First-principles data

Task: estimate the PBEsol result for KRb3BrCl3F4 [Amm2].
Answer: compression modulus 22 GPa

Task: estimate the PET-OMAD-S (machine-learned potential) result for W3Mo5 [Im-3m].
Answer: compression modulus 274 GPa